Simulation summary

LDA predicts that ordered NbMo$_{0.5}$W$_{1.5}$ (P3m1) has a density of states within about 0.4 eV of the Fermi energy of 0.495 states/eV per atom and an E$_{mix}$ (ref. NbMo$_{2}$ and NbW$_{2}$, both P$\bar{3}$m1) of 0.672 meV per atom. revTPSS gives a selenium atom occupying a phosphorus lattice site in WP (tungsten phosphide) (I4$_{1}$md) (1-in-18 replacement) a density of states within about 0.4 eV of the Fermi energy of 0.507 states/eV per atom. MS2 predicts that Ge substituting for Al (next to 6 Al and 4 Pt) in Pt2CuAl6 (P-3m1) (16.7% Ge) has a density of states within about 0.4 eV of the Fermi energy of 0.318 states/eV per atom. r²SCAN gives WB$_{4}$ (tungsten tetraboride) (Immm) a density of states within about 0.4 eV of the Fermi energy of 0.098 states/eV per atom. LDA predicts that a phosphorus atom occupying a sulfur lattice site (4-fold site) in TaAgS$_{3}$ (Cmcm) (16.7% P substitution) (remark: doubtful) has a density of states within about 0.4 eV of the Fermi energy of 0.252 states/eV per atom. GGA-PBE predicts that a neutral Pb-on-Ge antisite (next to 3 Ge and 1 Si) in PbSiGe2 (P3m1) (36-atom cell) has a density of states within about 0.4 eV of the Fermi energy of 0.145 states/eV per atom. GGA-PBE gives Ga substituting for Si in Ti2SiGe (Pmmm) (25% Ga) a density of states within about 0.4 eV of the Fermi energy of 0.612 states/eV per atom. GGA-PBEsol predicts that a lead atom occupying an arsenic lattice site (next to 3 Fe and 1 Zn) in ZnFe$_{3}$Na$_{4}$As$_{4}$ (Pmm2) (12.5% Pb substitution) has a density of states within about 0.4 eV of the Fermi energy of 0.598 states/eV per atom, a spin polarisation of the electronic states near the Fermi level of -35.13 %, a net spin magnetic moment per cell of 16.93 μ_B and a largest local spin magnetic moment μ$_{spin}$ of 2.762 μ_B. rSCAN predicts that a scandium atom occupying a lanthanum lattice site in CsCl-type HgLa (Pm$\bar{3}$m) (1-in-16 replacement) (remark: doubtful) has a density of states within about 0.4 eV of the Fermi energy of 1.065 states/eV per atom. GGA-PBEsol gives a zirconium atom occupying a titanium lattice site in TiAl (titanium aluminide) (P$\bar{6}$m2) (1-in-18 replacement) a density of states within about 0.4 eV of the Fermi energy of 1.078 states/eV per atom. WC predicts that ordered W$_{0.25}$Mo$_{0.75}$Te$_{2}$ (Pm) has a density of states within about 0.4 eV of the Fermi energy of 0.347 states/eV per atom. optB86b-vdW predicts that a platinum atom occupying a copper lattice site (site 2 of 2) in Al$_{2}$Cu$_{2}$Ti$_{3}$ (I4mm) (25% Pt substitution) has a density of states within about 0.4 eV of the Fermi energy of 0.763 states/eV per atom. GGA-PBE predicts that a neutral S interstitial in Pt2SSe3 (P-3m1) (36-atom cell) has a density of states within about 0.4 eV of the Fermi energy of 0.232 states/eV per atom. GGA-PBE predicts that a neutral scandium antisite on the antimony site in rock salt scandium antimonide (Fm$\bar{3}$m) (simulation box of 32 atoms) has a density of states within about 0.4 eV of the Fermi energy of 0.443 states/eV per atom. r²SCAN gives RuSi$_{2}$ (Fm$\bar{3}$m) a density of states within about 0.4 eV of the Fermi energy of 0.592 states/eV per atom and a highest Gamma-point phonon wavenumber of the calculated cell of 295.1 cm-1. r²SCAN predicts that ThAsTe (P4/nmm) has a density of states within about 0.4 eV of the Fermi energy of 0.255 states/eV per atom, an arithmetic mean of the Voigt and Reuss shear moduli of 39.12 GPa, a Hill-averaged Young's modulus of 100.6 GPa, a second-order elastic constant C$_{11}$ of 124.4 GPa, a second-order elastic constant C$_{12}$ of 52.97 GPa and a second-order elastic constant C$_{13}$ of 58.35 GPa. GGA-PBEsol predicts that a neutral vacancy on the carbon sublattice (site 3 of 3) in Hf$_{8}$C$_{5}$ (R$\bar{3}$m) (simulation box of 26 atoms) has a density of states within about 0.4 eV of the Fermi energy of 0.447 states/eV per atom. PBE+rVV10L gives Pb$_{4}$AuRh (I422) a density of states within about 0.4 eV of the Fermi energy of 0.499 states/eV per atom. LDA predicts that Ag3In4Sb (Pm) has a density of states within about 0.4 eV of the Fermi energy of 0.364 states/eV per atom. GGA-PBEsol gives a neutral vacancy on the nickel sublattice in Ni$_{2}$Pt (Immm) (simulation box of 27 atoms) a density of states within about 0.4 eV of the Fermi energy of 1.442 states/eV per atom, a spin polarisation of the electronic states near the Fermi level of -51.38 % and a largest local spin magnetic moment μ$_{spin}$ of 0.799 μ_B. WC gives a scandium atom occupying a zirconium lattice site in Ta$_{2}$ZrC$_{3}$ (C2/m) (16.7% Sc substitution) a density of states within about 0.4 eV of the Fermi energy of 0.281 states/eV per atom. r²SCAN gives ZrWS3Se (P3m1) (remark: doubtful: the average over energy may be far from the value at the Fermi level itself, and can even change the other way) a density of states within about 0.4 eV of the Fermi energy of 0.169 states/eV per atom. PW91 predicts that TiZrHfCN$_{2}$ (Amm2) (remark: doubtful: the k-mesh, or the interpolation on it, may be too coarse) has a density of states within about 0.4 eV of the Fermi energy of 0.303 states/eV per atom. r²SCAN gives Mo$_{2}$CrTi$_{3}$N$_{6}$ (P$\bar{6}$) a density of states within about 0.4 eV of the Fermi energy of 0.242 states/eV per atom, a spin polarisation of the electronic states near the Fermi level of 41.28 % and a largest local spin magnetic moment μ$_{spin}$ of 1.506 μ_B.